| Crystal | System | Theory | Remark | Result |
|---|---|---|---|---|
| free-standing HfO2 slab (parent phase: polar orthorhombic Pca21, orientation: (100), cation layers: 6) | c as the polar axis, 2 O removed from each side per 25 Å² cell, 2 F added for every O removed | r2SCAN+rVV10 | not checked against measurements; the k-mesh can miss a band edge | ionisation potential averaged over the two faces 9.57 eV; mean electron affinity of the two faces 4.48 eV; calculated bandgap energy (counting any surface states) 5.09 eV |
| slab model of the tetragonal Hf0.5Zr0.5O2 (001) surface (P42/nmc, free-standing, 6 cation layers) | indices in the a, b, c = 3.6, 3.6, 5.2 Å setting, Hf/Zr alternating plane by plane, after adsorption of 2 NH3 per side per 26 Å² cell | HSE06 on r2SCAN+rVV10 geometries | this method missed its lab check; it may have no barrier to the lower form; sensitive to the arrangement of H; only metastable; the k-mesh can miss a band edge | mean bulk-based ionization potential (IP) of the top and bottom surfaces 5.33 eV |